| compound | space group | case | theory | result |
|---|---|---|---|---|
| MgCdRh8Zn4Ge2 | I4/mmm | - | r2SCAN meta-GGA | formation energy -0.51 eV/atom |
| alpha-O | - | uniaxially strained by +2% along [010] | BEEF-vdW | largest spin moment on one atom 0.821 μB; energy relative to the unstrained cell -0.110 meV/atom; uniaxial stress, positive in tension 0.120 GPa |
| double perovskite TaLa2LiO6 | - | - | HSE06 hybrid DFT | calculated band gap 5.64 eV |
| ZnCu2Si2 | C2/m | - | r2SCAN meta-GGA | lattice constant a 5.146 Å; lattice constant b 6.396 Å; lattice constant c 4.574 Å; density 5.668 g/cm³; mean distance to the nearest neighbour 2.395 Å; β of the conventional cell 104.6 ° |